Computed values

Formula, Space group, System, Method, Remark, Result
intermetallic Ca2PdRh, #225, -, hybrid DFT (HSE06), -, D(E) averaged from about 0.2 eV below to about 0.2 eV above E_F 0.280 states/eV per atom; isotropic shear modulus μ (Hill approximation) 23.40 GPa; VRH-averaged elastic modulus E 62.68 GPa; elastic stiffness constant C11 85.51 GPa; elastic stiffness constant C12 54.86 GPa; elastic stiffness constant C44 31.08 GPa
intermetallic SrIrZn2, #160, -4.5% biaxial strain in the (0001) plane, HSE12s, -, D(E) averaged from about 0.2 eV below to about 0.2 eV above E_F 0.287 states/eV per atom; Fermi velocity averaged over the Fermi surface 5.446 10⁵ m/s; total energy per atom referenced to zero strain 62.53 meV per atom; average in-plane stress (σ_xx + σ_yy)/2 (tensile > 0) -9.722 GPa
intermetallic Ti3WNi2, #123, on the lattice of Ti3WIr2, HISS, -, D(E) averaged from about 0.2 eV below to about 0.2 eV above E_F 0.733 states/eV per atom
titanium selenide (Ti2Se), #194, on the lattice of Hf2Se, revTPSS, -, D(E) averaged from about 0.2 eV below to about 0.2 eV above E_F 0.784 states/eV per atom
L12 CrCo3, -, -, DFT-PBEsol, "doubtful: the cells may be in different spin or electronic states, so their differences needn't come from the stated change", D(E) averaged from about 0.2 eV below to about 0.2 eV above E_F 1.223 states/eV per atom; Fermi velocity averaged over the Fermi surface 2.469 10⁵ m/s; spin polarization ratio near the Fermi energy -28.24 %; largest on-site spin moment 1.139 μB
ordered WSi0.5Ge0.5, #65, -, r2SCAN-L, -, D(E) averaged from about 0.2 eV below to about 0.2 eV above E_F 0.689 states/eV per atom; Fermi velocity averaged over the Fermi surface 6.324 10⁵ m/s
tin lead silicide (Sn2PbSi), #160, on the lattice of Sn2GeSi, hybrid DFT (HSE06), -, D(E) averaged from about 0.2 eV below to about 0.2 eV above E_F 0.133 states/eV per atom
intermetallic AuZn2Ga, #123, -, DFT-PBEsol, -, D(E) averaged from about 0.2 eV below to about 0.2 eV above E_F 0.278 states/eV per atom; polarization-averaged intraband plasma energy 7.824 eV; in-plane Drude plasma frequency 8.089 eV; unscreened plasma frequency along c 7.265 eV; ρ_0λ averaged over transport directions 9.700 10⁻¹⁶ Ω m²; (ρλ)_ab 9.000 10⁻¹⁶ Ω m²